Task: estimate the r2SCAN+rVV10 result for the etch step HBr(g) → Br (on 2 Sr) + H (on 1 O) (HBr splitting its H-Br bond, starting over Sr and O) on bare (001) face of tetragonal-phase SrTiO3, terminated by a SrO plane (surface area of 1.21 nm² per cell) (remark: not checked against measurements).
Answer: reaction energy (from the separated reactants to the product) -2.87 eV

Q: What does HSE06-D3(BJ)//r2SCAN+rVV10 give for the reaction MoO2Cl2 → MoO2Cl2* (in which the surface's O-Si bond parts) at a full inhibitor layer of butanethiol (bound by BuSH → C4H9S* + H*; 0.7 per nm²) on dried amorphous SiO2 with 1.4 × 10¹⁴ free OH/cm² and strained, exposed surface Si (A = 1.45 nm² per cell) (remark: not checked against measurements; an unconfirmed saddle; one patch of a glass that a learned potential made; the slab has a lower form)?
A: The transition-state energy (relative to the separated reactants) is -0.61 eV and the activation barrier (from the adsorbed state) is 0.20 eV.

Task: estimate the optB88-vdW//rev-vdW-DF2 result for Ir(CH2CHCH2)_ads → Ir_ads + CH2CHCH2_ads on iridium (111) (remark: the same calculation in rev-vdW-DF2 missed its lab check).
Answer: activation barrier from the adsorbed reactant 1.11 eV

Q: What does ωB97M-V/SMD//B3LYP-D4 with no outer waters give for the aqueous conversion of [Cu(C2H7NO)2(H2O)2]²⁺ (octahedral, doublet, ligand bound by 2 alcohol OH and 2 amine N, protonated at coordinated alcohol O ×2) to [Cu(C2H7NO)2(H2O)3]²⁺ (octahedral, doublet, ligand bound by 1 alcohol OH and 2 amine N, protonated at alcohol O and coordinated alcohol O) (balanced by liquid water; ligand, in any protonation state: ethanolamine) (remark: not checked against measurements)?
A: The standard Gibbs energy change at 25 °C is 14.9 kJ/mol.

Q: What does B2GP-PLYP-D3(BJ)//ωB97X-D3(BJ) give for the gas-phase dissociative ionization e⁻ + nHexNH2 → CH3CH2CH2CH2CH2CH2⁺ (rearranged) + NH2 + 2 e⁻ (parent molecule: hexylamine) (remark: this method's mean absolute error is over its lab check's limit)?
A: The thermochemical threshold energy at 0 K is 10.36 eV.

Task: estimate the PBE0-D3(BJ)/SMD//B3LYP-D4 with 12 explicit outer waters result for the aqueous equilibrium [WO4]²⁻ + C6H8O7 ⇌ [WO2(C6H5O7)(OH)]²⁻ + H2O (ligand, in any protonation state: citrate) (remark: not checked against measurements, and ωB97M-V/SMD's mean absolute error on binding constants is 1.8 log units).
Answer: log10 of the equilibrium constant at 25 °C 7.5

Q: What does r2SCAN on r2SCAN+rVV10 geometries give for a Cl atom (bonded to 3 In of the surface) of the adsorbed product of the step MoO2Cl2 → MoO2Cl* + Cl* on bare bixbyite In2O3(111) (coverage 0.56 per nm²) (remark: the product may have lower forms)?
A: The Bader charge of Cl (ground state) is -0.62 e, the Bader charge of Cl (with the core hole, counting its charge) is 0.03 e and the adsorbate's gain of Bader electrons with the core hole (which overstates the charge transfer) is 0.30.

Q: What does r2SCAN+rVV10 give for a top Hf atom (originally bonded to 5 F and 1 O) carrying 2 H (the surface has 2 F fewer) on amorphous-phase HfO2, θ(F) = 6.7 nm⁻² (surface area of 1.19 nm² per cell) (remark: one patch of a glass that a learned potential made; the surface is metastable, as it has a lower form)?
A: The Bader charge of the Hf atom is 2.64 e, the total Bader charge of the ligands is -1.17 e, the outward displacement of the Hf atom is -0.12 Å, the length of the Hf atom's shortest bond to the surface is 1.97 Å and the number of the Hf atom's remaining bonds to the surface is 3.

Q: What does transition-state theory on rev-vdW-DF2//r2SCAN+rVV10 give for the etch step *NbF3 + *F → NbF4(g) (the Nb is an adatom, and takes F from the terrace) on Nb(110) with 3.3 F per nm² on its terrace (1.23 nm² cell) (remark: not checked against measurements; a higher saddle may lie on the way; the initial surface has a lower form; the products lie above the transition state)?
A: The log10 of the rate constant of crossing the barrier in s⁻¹ (25 °C) is 6.5, the log10 of the rate constant of crossing the barrier in s⁻¹ (250 °C) is 9.6 and the log10 of the rate constant of crossing the barrier in s⁻¹ (600 °C) is 11.2.

Task: estimate the DFT (r2SCAN) result for an In atom (bonded to 5 O; 3.78 Å from the defect) at an O vacancy holding one H (charge +1; as H on metal; the missing O was bonded to 2 In and 1 Ga; nearest metals Ga at 1.8 Å, In at 2.3 Å, In at 2.4 Å, Ga at 3.3 Å and Zn at 3.4 Å) in a-InGaZnO4 at a low density of 4.75 g/cm³ (remark: such values missed their lab check, which had only other elements; a learned potential made the glass).
Answer: quadrupole coupling C_Q of ¹¹⁵In 291 MHz and field-gradient asymmetry η 0.51

Task: estimate the r2SCAN+rVV10 result for the reaction Hf(NMe2)4 → C8H23HfN4* + H* (by C-H scission; Hf(NMe2)4 = tetrakis(dimethylamido)hafnium) at a full inhibitor layer of benzotriazole (bound by benzotriazole → C6H5N3*; 1.9 per nm²) on pristine Ru(0001) (A = 1.57 nm² per cell) (remark: not checked against measurements).
Answer: transition-state energy (relative to the separated reactants) -0.58 eV, activation barrier (from the adsorbed state) 0.83 eV, shift of the transition-state energy by the inhibitor (inhibited less uninhibited surface, each at its best site) 3.00 eV and reaction energy (from the separated reactants to the adsorbed products) -1.25 eV

Q: What does PBE0-D3(BJ)//ωB97X-D3(BJ) give for the gas-phase dissociative ionization e⁻ + YCl3(OMe2) → YCl3 + Me2O⁺ + 2 e⁻ (remark: not checked against measurements)?
A: The thermochemical threshold energy at 0 K is 10.96 eV.

Q: What does ωB97M-V/SMD//B3LYP-D4 give for the aqueous cleavage of the Si-N bond of Si(OH)3-N(SiH3)2 (a cluster model of silicon nitride) by NH3 (3 further explicit waters, etchant at 1 mol/L, associative path) (remark: this method missed its lab check; ωB97M-V's Si-N barriers are far below those from measured etch rates)?
A: The gas-phase electronic part of the Gibbs energy barrier at 25 °C is 15.3 kJ/mol, the continuum solvation part of the Gibbs energy barrier at 25 °C is 26.9 kJ/mol, the zero-point part of the Gibbs energy barrier at 25 °C is 12.0 kJ/mol, the thermal enthalpy part of the Gibbs energy barrier at 25 °C is -3.6 kJ/mol and the entropic (-TΔS) part of the Gibbs energy barrier at 25 °C is 61.4 kJ/mol.

Task: estimate the B2GP-PLYP-D3(BJ)//ωB97X-D3(BJ) result for gaseous LaHEt2 (name: diethylhydridolanthanum) (remark: not checked against measurements).
Answer: vertical ionization energy 7.78 eV, adiabatic ionization energy (the cation is rearranged) 6.84 eV, vertical electron affinity 0.12 eV, adiabatic electron affinity 0.41 eV and anion vertical detachment energy 0.58 eV

Q: What does DFT (PBEsol) give for (Y, F) co-doped anatase TiO2 (1 Y_Ti + 1 F_O in 8 f.u.) (stress-free P1 structure, lowest-energy arrangement identified, parent anatase axes, a ≤ b) (remark: not checked against measurements; functionals give different space groups; includes local shifts around the defects)?
A: The mean polar displacement of Ti along a is 0.011 Å, the mean polar displacement of Ti along b is 0.003 Å and the mean polar displacement of Ti along c is 0.053 Å.

Q: What does RPBE//rev-vdW-DF2 give for HF adsorbed on Cu(111) (remark: the same calculation in rev-vdW-DF2 missed its lab check)?
A: The adsorption energy (negative if bound) is -0.02 eV.

Task: estimate the binary-encounter-Bethe (BEB) theory on Hartree-Fock orbitals with an ωB97M-V threshold result for gaseous SeBr2 (name: selenium dibromide) (remark: not checked against measurements).
Answer: total electron-impact ionization cross section at 70 eV 11.8 Å², total electron-impact ionization cross section at 100 eV 11.0 Å², total electron-impact ionization cross section at 200 eV 8.13 Å², total electron-impact ionization cross section at 500 eV 4.52 Å² and total electron-impact ionization cross section at 1000 eV 2.68 Å²

Q: What does r2SCAN+rVV10//rev-vdW-DF2 give for SiH2N(C(CH3)(NCH3))(CH3)* → SiHN(C(CH3)(NCH3))(CH3)* + H* on the Co(0001) surface (remark: not checked against measurements)?
A: The reaction energy (each species adsorbed separately) is -0.06 eV.

Task: estimate the CCSD(T)//ωB97X-D3(BJ) result for the gas-phase dissociative ionization e⁻ + AlCl(OSiH3) → AlCl + SiH3O⁺ (rearranged) + 2 e⁻ (remark: not checked against measurements).
Answer: thermochemical threshold energy at 0 K 9.89 eV

Q: What does r2SCAN with a full core hole give for an O atom (neighbours Zn at 1.85 Å (which has 4 O), Zn at 1.86 Å (4 O), In at 2.02 Å (6 O); 3.45 Å from the defect) at an O vacancy (charge +2; the missing O was bonded to 4 Zn; nearest metals Zn at 2.4 Å, Zn at 2.5 Å, Zn at 2.6 Å, Zn at 2.6 Å and Zn at 3.3 Å) in amorphous indium-zinc oxide (1:3 In:Zn) (broadened by 1 eV, energy scale aligned to the experimental peak of ZnO) (remark: not checked against measurements; a learned potential made the glass; includes a lasting rearrangement of the glass)?
A: The peak cross-section of the O K-edge absorption (1st of 5 peaks) is 0.74 Mb, the peak cross-section of the O K-edge absorption (2nd of 5 peaks) is 0.75 Mb, the peak cross-section of the O K-edge absorption (3rd of 5 peaks) is 0.69 Mb, the peak cross-section of the O K-edge absorption (4th of 5 peaks) is 0.72 Mb and the peak cross-section of the O K-edge absorption (5th of 5 peaks) is 0.50 Mb.

Task: estimate the ωB97X-D3(BJ) result for gaseous ZrEt (name: ethylzirconium) (remark: a ground state's spin is unsure).
Answer: Hirshfeld charge on the Zr atom 0.17 e, Hirshfeld charge on the ethyl ligand -0.17 e, Hirshfeld spin population on the Zr atom 0.98 and Hirshfeld spin population on the ethyl ligand 0.02

Q: What does DFT (r2SCAN) give for the Σ31 (7-32)[11-2] symmetric tilt grain boundary in diamond-cubic Si (remark: not checked against measurements)?
A: The work of cleaving the perfect crystal on the boundary's planes is 3.24 J/m².

Q: What does HSE06-D3(BJ)//r2SCAN+rVV10 give for the etch reaction MgO(s) + 2 HCOOH(g) → Mg(HCOO)2(g) + H2O(g) of MgO (bulk) in Fm-3m (remark: only r2SCAN+rVV10 has a lab check's verdict)?
A: The overall reaction energy per atom removed is 1.27 eV.

Task: estimate the DFT (r2SCAN) result for IrO2 (iridium oxide) in P42/mnm (rutile-type structure, in tension along [100], other stresses relaxed) (remark: run without spin, though a magnetic state lies lower at the highest stress).
Answer: transverse strain (along [010], at 15% tensile strain) -11.4 %, transverse strain (along [010], at 17.5% tensile strain) -13.0 %, transverse strain (along [010], at 20% tensile strain) -14.4 %, transverse strain (along [010], at 22.5% tensile strain) -15.7 %, transverse strain (along [010], at 25% tensile strain) -16.8 % and transverse strain (along [010], at 27.5% tensile strain) -18.0 %

Q: What does hybrid DFT (HSE06) give for palladium incorporated on the silicon sublattice in beta-Si3N4 (lowest-energy configuration for each charge state) (remark: the spin is unsure; not checked against measurements)?
A: The transition level above valence band (-1/-2) is 2.68 eV, the pressure coefficient of the transition level's height above the valence band (-1/-2) is 11 meV/GPa and the pressure coefficient of the transition level's depth below the conduction band (-1/-2) is 2 meV/GPa.

Task: estimate the hybrid DFT (HSE06) result for intermetallic SrAg5 in P6/mmm (after r2SCAN structural relaxation).
Answer: product ρλ of resistivity and mean free path (constant mean free path, along a) 14.9 ×10⁻¹⁶ Ω m², product ρλ of resistivity and mean free path (constant mean free path, along c) 8.35 ×10⁻¹⁶ Ω m² and product ρλ of resistivity and mean free path (constant mean free path, from the conductivity's mean over directions) 11.8 ×10⁻¹⁶ Ω m²

Q: What does LAK on r2SCAN geometries give for an O atom (bonded to 3 Ga; 2.80 Å from the defect) at an O vacancy (charge 0; the missing O was bonded to 2 Ga and 2 Zn; nearest metals Zn at 1.6 Å, Ga at 1.6 Å, Zn at 2.2 Å, Ga at 2.3 Å and Ga at 3.2 Å) in amorphous gallium-zinc oxide (5:1 Ga:Zn) (remark: such values missed their lab check; a learned potential made the glass)?
A: The quadrupole coupling C_Q of ¹⁷O is 5.78 MHz.

Task: estimate the rev-vdW-DF2 result for Hf(OMe)4 adsorbed on TiN(111), with a full layer of NH in the places of the next N (adsorbed without dissociation, 1.08/nm²) (remark: not checked against measurements; an idealized termination; counts from the monomer, though the vapour can be largely dimers).
Answer: adsorption energy (negative if bound) -0.83 eV

Q: What does rev-vdW-DF2 give for an ordered monolayer of the phosphonic acid C6H2F5O3P (R-PO(OH)2 → RPO3H* + H*, R = pentafluorophenyl, H* on a surface anion) on bare Cu2O(111) (2.15 molecules per nm², 2 per cell) (remark: this kind of calculation missed its lab check; a non-stoichiometric surface may be more stable; a proton has passed between the heads, so the equation gives their average form; includes a rearrangement of the surface)?
A: The monolayer thickness (from the uncoated surface's top atom to the molecules', not counting H) is 7.3 Å.

Task: estimate the transition-state theory on r2SCAN+rVV10 result for the reaction Hf(NMe2)4 → C8H23HfN4* + H* (by C-H scission; Hf(NMe2)4 = tetrakis(dimethylamido)hafnium) at a full inhibitor layer of pyridine (bound by pyridine → C5H4N* + H*; 3.8 per nm²), less one molecule per cell, on clean (001) surface of C54-type TiSi2 (cell footprint 1.57 nm², gas pressure set to 10 Pa) (remark: not checked against measurements; assumes that the H is carried off; from a constrained structure, not a true saddle; its electronic state is in doubt; the slab has a lower form; with estimated vibrations).
Answer: log10 of the net rate per site in s⁻¹, ignoring competing reactions (150 °C) -17.7, log10 of the net rate per site in s⁻¹, ignoring competing reactions (250 °C) -15.7 and log10 of the net rate per site in s⁻¹, ignoring competing reactions (350 °C) -14.3

Task: estimate the rev-vdW-DF2//r2SCAN+rVV10 result for the removal of one surface atom as Mo(g) on bare Mo(110) (0.84 nm² cell) (remark: not checked against measurements; an upper bound).
Answer: removal energy (at the easiest site found, with any ligands taken from the surface) 8.24 eV

Q: What does r2SCAN+rVV10 give for the reaction [C5H7O2]* + MoCl5 → Cl* + [C5H7O2]MoCl4* at a full inhibitor layer of acetylacetone (enol) (bound by Hacac + OH* → C5H7O2* + H2O; 3.1 per nm²), less one molecule per cell, on amorphous Ta2O5 surface bearing 4.7 OH groups per nm² (A = 1.27 nm² per cell) (remark: not checked against measurements; one patch of a glass that a learned potential made; the slab has a lower form)?
A: The transition-state energy (relative to the separated reactants) is -0.03 eV and the activation barrier (from the adsorbed state) is 1.40 eV.